1. Ti2SnN (P63/mmc), neutral vacant N site, 32-atom supercell, elemental reference states: DFT-HSE06 (remark: doubtful: it includes the strain energy of another functional's geometry) energy of formation 3.9 eV
2. SrCoZnP (P4/nmm), neutral antisite Zn on the Co sublattice, 32-atom supercell, elemental reference states: DFT-PBEsol energy of formation 1.6 eV
3. Na3POS3 (Cmc21), neutral native P interstitial, 32-atom supercell, elemental reference states: DFT-PBEsol energy of formation 1.9 eV
4. FeNi5B6 (Amm2), neutral antisite Fe on the Ni sublattice (site 2 of 3), 36-atom supercell, elemental reference states: DFT-PBEsol energy of formation -0.4 eV
5. YFe2GeP (I4mm), neutral Fe-on-P antisite, 25-atom cell, from the pure elements: SCAN+rVV10 (remark: doubtful: it includes the strain energy of another functional's geometry) energy of formation 3.8 eV
6. Zn3Ga2Ge3N8 (P-4), neutral vacant Ga site (site 1 of 2), 32-atom supercell, elemental reference states: DFT-PBEsol energy of formation 7.5 eV
7. Cs3RbS2 (P-4m2), neutral S vacancy, 24-atom cell, from the pure elements: PBEsol+D3(BJ) (remark: doubtful: it includes the strain energy of another functional's geometry) energy of formation 5.0 eV
8. TiCo3Al2 (Cmmm), neutral vacant Al site (site 2 of 3), 36-atom supercell, elemental reference states: DFT-r2SCAN (remark: doubtful: it includes the strain energy of another functional's geometry) energy of formation 3.6 eV
9. Nb2CuZn3 (P63/mmc), neutral vacant Cu site, 36-atom supercell, elemental reference states: DFT-r2SCAN energy of formation 1.8 eV
10. Ir4NiCuGa2 (P4/mmm), neutral vacant Cu site, 32-atom supercell, elemental reference states: DFT-r2SCAN (remark: doubtful) energy of formation 0.9 eV
11. La2Rh4CuSn3 (P-4m2), neutral antisite Sn on the Rh sublattice (site 3 of 3), 30-atom supercell, elemental reference states: PET-OMAD-S (machine-learned potential) (remark: doubtful: it relaxed to a cell whose proportions differ from the given one's by over 8%) energy of formation 0.7 eV
12. Li4CdP2 (R-3m), neutral vacant Li site (6-fold site), 28-atom supercell, elemental reference states: DFT-PBEsol energy of formation 2.0 eV
13. BaSrGa4O8 (Imm2), neutral interstitial Cu atom, 28-atom supercell, elemental reference states: r²SCAN+D3(BJ)-ATM energy of formation 3.0 eV
14. Rb2AsP2 (Fmmm), neutral vacant P site, 30-atom supercell, elemental reference states: DFT-r2SCAN energy of formation 1.4 eV
15. MnCoNi6 (C2/m), neutral vacant Co site, 32-atom supercell, elemental reference states: PET-OMat-S (machine-learned potential) energy of formation 1.6 eV
16. RaPdO3 (P63mc), neutral O vacancy, 30-atom cell, from the pure elements: DFT (LDA) (remark: doubtful: it includes the strain energy of another functional's geometry) energy of formation 2.7 eV